Computed values

rev-vdW-DF2 gives an individual Cr atom on an uncovered TaC(100) substrate (remark: the same calculation in r2SCAN+rVV10 missed its lab check on metal adatoms) an energy of adsorption from the free atom (negative for stable adsorption) of -2.207 eV. RPBE gives a single Mn adatom on Mg(0001) (remark: the same calculation in r2SCAN+rVV10 missed its lab check on metal adatoms) an energy of adsorption from the free atom (negative for stable adsorption) of -1.245 eV. RPBE predicts that a single B adatom on bare cubic TaN(100), distorted (remark: not checked against measurements; the adatom is metastable, as it's lower once it enters or rearranges the surface; a soft, vacancy-free slab, unlike the real crystal) has an energy of adsorption from the free atom (negative for stable adsorption) of -5.373 eV. RPBE predicts that one adsorbed Si atom on an Nb(100) substrate (remark: not checked against measurements) has an energy of adsorption from the free atom (negative for stable adsorption) of -6.157 eV. r²SCAN+rVV10 gives an individual Sb atom on an uncovered ZrN(100) substrate (remark: not checked against measurements; the program warned about an electronic state) an energy of adsorption from the free atom (negative for stable adsorption) of -3.509 eV. r²SCAN+rVV10 gives one adsorbed Al atom on an Rh(110) substrate (remark: this method missed its lab check on metal adatoms; the slab's magnetism may be an artefact) an energy of adsorption from the free atom (negative for stable adsorption) of -5.436 eV. HSE06+D3(BJ)//r²SCAN+rVV10 predicts that one Ag adatom on 4H-polytype SiC(0001) with every top Si capped by one H (remark: the same calculation in r2SCAN+rVV10 missed its lab check on metal adatoms) has an energy of adsorption from the free atom (negative for stable adsorption) of -0.373 eV. RPBE gives a single W adatom on Ag(111) under 1.5% of biaxial tension (remark: the same calculation in r2SCAN+rVV10 missed its lab check on metal adatoms) an energy of adsorption from the free atom (negative for stable adsorption) of -1.884 eV.